Simulation summary

r2SCAN meta-GGA gives the (10-14) surface of MgSSeZn (space group #160) a surface energy γ of 0.7 J/m2. r2SCAN meta-GGA gives the (10-13) surface of TeZr₂ (space group #194) a surface energy γ of 1.3 J/m2. band alignment in G0W0 (on r2SCAN's bands) predicts that the (110) surface of ferroelectric AsH₂KO₄ has a G0W0 ionization potential of the most stable surface of 9.26 eV and an electron affinity χ of the lowest-energy surface from G_0W_0 of 1.49 eV. r2SCAN meta-GGA gives the (001) surface of Ga₂Mg₇Pd₂ (space group #12) (remark: on (001), next to Ga and Mg) a r2SCAN H₂(g) dissociative chemisorption barrier of 0.588 eV and a r²SCAN transition state energy for dissociative chemisorption of H₂ of 0.59 eV. r2SCAN meta-GGA predicts that a neutral N-site vacancy (V_N) in HfN₂Th (space group #166) has a vacancy-induced Δμ_tot of 0.00 Bohr magnetons. r2SCAN+rVV10 gives Cu3GeO4 (space group Cmcm) a bulk modulus K of 69 GPa. HSE06 hybrid DFT gives orthorhombic CoO₃Tb (remark: 4f levels left out) a theoretical E_gap of 3.1 eV. HSE06 hybrid DFT gives CdCr2SeS3 (space group Imm2) a theoretical smallest valence-to-conduction band separation at the same k-point of 1.87 eV.